Computed values

DFT-r2SCAN run on Rb2PuTa2O7 (space group I4/mmm, no. 139) finished: volume = 15.0 Å³/atom
DFT-r2SCAN run on CaLaCu2Si2 (space group P-3m1, no. 164) finished: states at the Fermi level per eV per atom of its element (Ca 3d) = 0.18, states at the Fermi level per eV per atom of its element (La 5d) = 0.31, states at the Fermi level per eV per atom of its element (La 4f) = 0.062, states at the Fermi level per eV per atom of its element (Cu 3d) = 0.12, states at the Fermi level per eV per atom of its element (Si 3p) = 0.53
DFT-r2SCAN run on Ti3Pd2Cu (space group Cmmm, no. 65) finished: field gradient Vzz (Pd) = -2.16 ×10²¹ V/m², field gradient's asymmetry (Pd) = 0.50, quadrupole coupling size (Pd) = 34.5 MHz, highest NQR line (Pd) = 9.92 MHz, field gradient Vzz (Cu) = -2.06 ×10²¹ V/m², field gradient's asymmetry (Cu) = 0.43
r2SCAN+rVV10 run on K4PH (space group C2/c, no. 15) finished: formation energy = -0.29 eV/atom